{"compound": "Ga3PAsSb", "space_group": "P3m1", "system": "point defect Se_Sb, substituted fraction x = 1/4", "method": "SevenNet-0 (machine-learned potential)", "energy of substitution [eV]": -1.06}
{"compound": "W3MoGeSi7", "space_group": "Amm2", "system": "Ti substituting for W (next to 10 Si), 1 in 6", "method": "PET-OMat-S (machine-learned potential)", "energy of substitution [eV]": -0.38}